Ta4Cr3 (Cmmm), W substituting for Ta (15-fold site), 1 in 16 by DFT-PBEsol → mean density of states in a window of roughly ±0.4 eV centred on E_F 0.856 states/eV per atom
NbNi2Si2 (I4/mmm), substitutional Cu on the Ni site, site fraction 1/10 by DFT (LDA) → mean density of states in a window of roughly ±0.4 eV centred on E_F 0.500 states/eV per atom
Ru2Ni3Si5 (Cmmm) by vdW-DF3-opt2 → mean density of states in a window of roughly ±0.4 eV centred on E_F 0.372 states/eV per atom
CsAgZrF6 (P312), neutral interstitial F, supercell size: 27 atoms, reference: pure elements by DFT-HSE06 → defect formation energy -0.7 eV
Pd3Pt2NiGe3 (Pm), substitutional Zn on the Pt site (4-fold site), site fraction 1/8 by optB88-vdW (remark: doubtful: it includes the strain energy of another functional's geometry) → energy of substitution 0.8 eV
LaRh2Zn5(010) surface (Immm), film thickness 7.5 Å by DFT-PBEsol → mean density of states in a window of roughly ±0.2 eV centred on E_F 0.463 states/eV per atom
Ca2Zn3Ga4Si (P-4m2), neutral vacancy on the Zn sublattice (5-fold site), calculated in a cell of 30 atoms by r2SCAN+SOC → mean density of states in a window of roughly ±0.4 eV centred on E_F 0.274 states/eV per atom
Si4C3Ge(010) surface (Pmn2_1), film thickness 11.5 Å by PET-OMat-S (machine-learned potential) → surface energy 1.1 J/m²
Ta3AlC2 MAX phase, substitutional Hf on the Ta site (3-fold site), site fraction 1/24 by DFT-PBEsol → mean density of states in a window of roughly ±0.4 eV centred on E_F 0.238 states/eV per atom
KCuH2 (C2/m), (110) surface, 4.2 Å film by DFT-PBEsol → ionization potential 3.4 eV
MgCd2HgSeTe3 (P1) by PET-MAD-S 1.6+D3(BJ) (machine-learned potential) → cell volume per atom 33 Å^3/atom
Ba2Pt6SiAs(11-20) surface (R-3m), film thickness 13.4 Å by DFT-PBEsol → surface energy 1.0 J/m²
WC-type TaN, substitutional Re on the Ta site, site fraction 1/18 by r2SCAN+rVV10 → mean density of states in a window of roughly ±0.4 eV centred on E_F 0.138 states/eV per atom
Cs2AgVS4 (Fddd), substitutional Sn on the vanadium site, site fraction 1/4 by DFT-PBEsol → unit cell dimension a 5.863 Å, lattice parameter b 13.82 Å, unit-cell edge length c 24.08 Å, ⟨d⟩ from the doped site to its 4 NNs 2.400 Å, relative variation of the volume per atom 2.010 %
Ta3TiPt2Al6 (P3m1) by DFT-r2SCAN → ρ 10.26 g cm⁻³, ⟨d_NN⟩ 2.632 Å, unit cell dimension a 5.159 Å, unit-cell edge length c 8.021 Å, average distance from Ta to its 16 nearest neighbors 3.007 Å, average distance from Ti to its 16 nearest neighbors 3.009 Å
Sn2Pt2S3Se5 (P3m1), substitutional In on the Pt site (next to 6 Se), site fraction 1/6 by optB86b-vdW → mean density of states in a window of roughly ±0.4 eV centred on E_F 0.246 states/eV per atom
HfZrSbAs (P-3m1), neutral vacancy on the As sublattice (next to 6 Hf), supercell size: 32 atoms, reference: pure elements by SevenNet-l3i5 (machine-learned potential) → defect formation energy 3.3 eV
Ag2SbF8 (C2/m), (001) surface, 8.8 Å film by DFT-r2SCAN → ionization potential 7.3 eV
MgZr6Sn (P-6m2), neutral vacancy on the Zr sublattice (site 1 of 2), calculated in a cell of 24 atoms by DFT-PBEsol → mean density of states in a window of roughly ±0.4 eV centred on E_F 1.018 states/eV per atom
CsCoF3 (P63/mmc), (11-20) surface, 6.2 Å film by r2SCAN+rVV10 → ionization potential 4.1 eV
YB2C2 (I4/mcm), Ta substituting for Y, 1 in 8 by DFT-HSE06 → energy of substitution 3.8 eV
Cs2UBr6 (Fm-3m), (111) surface, 19.1 Å film by PET-OMat-S (machine-learned potential) → surface energy 0.0 J/m²
Ag3Al(001) surface (C2/c), film thickness 7.0 Å by DFT-PBEsol → surface energy 1.0 J/m²
Hf2Co3Al (P63/mmc) by DFT-PBEsol → bulk modulus B 187 GPa
Hf2NbMoC4(11-20) surface (R3m), film thickness 4.8 Å by DFT-r2SCAN → surface energy 3.4 J/m²
TaTi4Pt3 (Cmmm) by LAK (remark: doubtful: it includes the strain energy of another functional's geometry) → E_f -0.7 eV per atom
NbMoSi(001) surface (Pnma), film thickness 16.1 Å by DFT-HSE06 → computed E_g 0.0 eV
Y5Si3 (P6_3/mcm), substitutional Ta on the Y site (15-fold site), site fraction 1/20 by DFT-r2SCAN → unit cell dimension a 8.413 Å, unit-cell edge length c 6.305 Å, ⟨d⟩ from the doped site to its 15 NNs 3.385 Å, relative variation of the volume per atom -2.582 %
CaTl2Br4(100) surface (C2/m), film thickness 6.1 Å by HISS → computed E_g 4.6 eV
K2B4BiPO12 (P-1) by HLE17 (remark: doubtful) → harmonic mean of the directional hole effective masses 4.100 m0
Ge6SnTe8 (R-3), sheet, 2 layers by rev-vdW-DF2 → E_vac − E_CBM 5.1 eV
Sn3Sb2As(110) surface (I4/mmm), film thickness 12.0 Å by SCAN+rVV10 (remark: doubtful: it includes the strain energy of another functional's geometry) → surface energy 0.4 J/m²